interstitial H in the SiO<sub>2</sub>/Si(111) interface region, 5.2 Å deep in the amorphous SiO<sub>2</sub> measured from interface #1, number of H bonds 1 for charge +1 e and 1 for charge -1 e by r²SCAN (remark: one site in one model; shallow levels aren't counted; its rebonding leaves an atom further out short of a bond; the defect moves or rebonds away from this site) => most stable defect charge state with the Fermi energy at the top of the silicon valence band 0.00 e, equilibrium defect charge for the Fermi level at E<sub>C</sub> of Si -1 e
interstitial Si near the interface of Si4O5N2 on Si(001), 1.6 Å into the Si from interface 1, bonded to 5 Si at charge +2, bonded to 4 Si at charge -1 by HISS (remark: one site in one model; shallow levels aren't counted; the defect moves or rebonds away from this site; its depth differs with its charge) => most stable defect charge state with the Fermi energy at the top of the silicon valence band 2 e, equilibrium defect charge for the Fermi level at E<sub>C</sub> of Si 0.00 e